With r2SCAN+rVV10, we obtain for an unsupported (001) nanosheet comprising 6 cationic layers of orthorhombic Pca21-HfO₂ (polar axis along c, uptake of 1 NH₃ per face per 26 Å² cell, face polarity as cut) (remark: not checked against measurements; the film left that phase as it relaxed, and what it became depends on the search) a surface excess energy per unit area relative to the parent crystal and gaseous NH₃ at 0 K, averaged over both sides of 1.168 J m-2 and an excess energy over the bulk monoclinic (P21/c) polymorph and free NH₃ molecules at 0 K of 363.1 meV per cation. With one-shot HSE06 on r2SCAN+rVV10 orbitals and geometries, we obtain for an unsupported (001) nanosheet comprising 6 cationic layers of orthorhombic Pca21-ZrO₂ (polar axis along c, uptake of 1 H₂O per face per 27 Å² cell, face polarity as cut) (remark: not checked against measurements; the film left that phase as it relaxed, and what it became depends on the search) a surface excess energy per unit area relative to the parent crystal and gaseous H₂O at 0 K, averaged over both sides of 0.433 J m-2 and an excess energy over the bulk monoclinic (P21/c) polymorph and free H₂O molecules at 0 K of 182.5 meV per cation. Calculations on an unsupported (001) nanosheet comprising 6 cationic layers of orthorhombic Pca21-Hf₀.₅Zr₀.₅O₂ (polar axis c, Hf and Zr in alternate planes, with 1 × (O replaced by NH) on each face per 26 Å² cell, faces named by its polarization as cut) with r2SCAN+rVV10 (remark: not checked against measurements; the film left that phase as it relaxed, and what it became depends on the search) yield a surface excess energy per unit area, averaged over the top and bottom surfaces and referenced to the crystal and free NH₃ and H₂O at 0 K of 2.466 J m-2 and an excess energy over the bulk monoclinic (P21/c) polymorph and free NH₃ and H₂O molecules at 0 K of 717.6 meV per cation.